Calculated properties

rutile stannic oxide, Sn-site Cd (Cd$_{Sn}$), net spin 1 μB at charge -1 and 0 μB at charge -2; r²SCAN + one-dimensional multiphonon theory with HSE06 coupling (remark: from an extrapolated curve; other routes probably dominate; depends on where the coupling is taken; such values missed their lab check badly, and real capture can be far faster); hole capture cross-section σ$_p$ at 300 K via direct multiphonon emission, defect charge q = -2 before capture: 8e-20 cm²